Calculated properties

According to r2SCAN meta-GGA, tetragonal Os2Al3 in #139 has a net magnetization of 0.0 Bohr magnetons per atom.
At the r²SCAN+rVV10 level, rhombohedral Sc2Se2S in #166 shows a formation enthalpy of -2.0 eV per atom.
At the r2SCAN meta-GGA level, monoclinic Mg5SnO4(BO3)2 in #10 shows a net magnetization of 0.0 Bohr magnetons per atom.
At the r2SCAN meta-GGA level, a (131)-oriented orthorhombic YCuGaSi surface in #63 shows a surface energy σ of 1.4 J/m2.
At the r²SCAN+U level, rhombohedral NiHfO3 in #148 shows a density of 8.37 g/cc and an energy relative to competing phases of 112 meV per atom.
According to HSE06 hybrid DFT, orthorhombic NaAgAs2 in #33 has a net magnetization of 0.0 Bohr magnetons per atom.
At the HSE06 hybrid DFT level, orthorhombic CuPtO2 in #53 (temperature: 300) shows a Γ_4ph/Γ_total of heat-carrying modes (300 K, BTE, HSE06) of 10.5 % and a mean free path above which phonons carry half of the heat at 300 K (Boltzmann transport, HSE06) of 236.3 nm.
According to DD-RSH-CAM with spin-orbit coupling, tetragonal MgGa2SiAs4 in #121 has a calculated excess of the smallest direct bandgap over the fundamental bandgap at the DD-RSH-CAM level of 0.00 eV.
At the r²SCAN+U with the gap of HSE06, with independent particles level, cubic Cu3Ti2Ta2O12 in #201 shows a film k at 193 nm of 1.16 and a film n at 193 nm of 2.19.
According to r2SCAN meta-GGA, rhombohedral SiP3H in #146 (remark: without LO-TO splitting) has an ω_max(Γ) of 2226 cm-1.
According to Meep, on r²SCAN+D4 with the gap of HSE06, trigonal Li4Cu2Te3 in #164 has a polarization extinction ratio (PER) of the wire grid at 193 nm of 26.7 dB and a wire-grid polarizer transmittance at 193 nm of 31 %.
At the r2SCAN meta-GGA level, tetragonal Au4Be3 in #139 shows a modulus of rigidity of 44 GPa and a Young's modulus of 119 GPa.
According to r²SCAN+rVV10, Na3CaNb4O12 in Pm has a maximum plasma frequency over all directions of 2.90 eV.
At the r2SCAN meta-GGA level, rhombohedral Mg3Zr12N16 in #166 shows a spectral width of the transparent region above the lowest plasmon frequency of 0.16 eV, a hyperbolic bandwidth of 0.38 eV, a CIE 1976 a,b chroma of 4, a lightness in CIE L*a*b* colour space of 57, a color coordinate a* of 4 and a b* value of -2.
According to r2SCAN meta-GGA, monoclinic KBaTiNbO6 in #6 (remark: without LO-TO splitting) has an ω_max(Γ) of 838 cm-1.
According to r²SCAN+rVV10, a (010)-oriented orthorhombic HfTaWSb surface in #63 has a work function φ of 3.6 eV.
According to r2SCAN meta-GGA, orthorhombic YNbB4 in #55 has a formation enthalpy of -0.7 eV per atom.
When CdP2 (tetragonal) is measured, the density is 4.19 g/cm³. According to r²SCAN+rVV10, CdP2 in Cmc21 has a density of 4.40 g/cc, an energy relative to competing phases of 106 meV per atom and a cohesive energy (E_coh) of 2.89 eV per atom.
According to r2SCAN meta-GGA, a (0001)-oriented rhombohedral Sn3Ta4O13 surface in #146 has a surface energy σ of 0.8 J/m2.
At the r²SCAN+rVV10 level, orthorhombic potassium aluminate (KAlO2) in #33 (temperature: 300) shows a largest principal value of the r2SCAN BTE lattice thermal conductivity tensor at 300 K of 2.08 W/mK, an average lattice thermal conductivity κL at 300 K without isotope scattering (Boltzmann transport equation, r2SCAN) of 2.02 W/mK, a four-phonon contribution to the total scattering rate of heat-carrying phonons at 300 K (BTE, r2SCAN) of 22.9 %, a phonon mean-free-path at a normalised accumulated thermal conductivity of 0.5 at 300 K (Peierls–Boltzmann equation, r²SCAN) of 1.5 nm, an a-axis lattice thermal conductivity at 300 K (r2SCAN, phonon BTE) of 1.89 W/mK and a component of the lattice thermal conductivity tensor along b at 300 K (DFT-r2SCAN, BTE) of 2.08 W/mK.
At the r²SCAN+rVV10 level, orthorhombic NiGeS in #31 shows a phonon mean-free-path at a normalised accumulated thermal conductivity of 0.5 at 300 K (Peierls–Boltzmann equation, r²SCAN) of 87.8 nm and a four-phonon contribution to the total scattering rate of heat-carrying phonons at 300 K (BTE, r2SCAN) of 3.0 %.
According to r2SCAN meta-GGA, cubic Sr3Ga4Al3Ge16 in #218 has a mean atomic volume of 24 Å^3/atom.
According to GGA-PBEsol, triclinic Tl2Ba2Mg11Sb2F34 in #2 (temperature: 300) has a maximum directional κ_lat at T = 300 K from the phonon BTE with PBEsol force constants of 1.26 W/mK, an average lattice thermal conductivity of the isotopically pure crystal at 300 K (BTE, PBEsol) of 1.14 W/mK, a relative contribution of four-phonon processes to the scattering of heat-carrying modes at 300 K, from the Boltzmann transport equation with the PBEsol functional of 12.4 %, a thermal-conductivity-weighted median phonon mean free path Λ50 at 300 K (Boltzmann transport, PBEsol) of 7.3 nm, a PBEsol lattice thermal conductivity κa at T = 300 K from the Peierls–Boltzmann equation of 1.17 W/mK and a lattice thermal conductivity along the b axis at 300 K from the Boltzmann transport equation with PBEsol of 1.15 W/mK.
According to HSE06 hybrid DFT, rhombohedral HgZnS2 in #160 has a mean atomic volume of 23 Å^3/atom.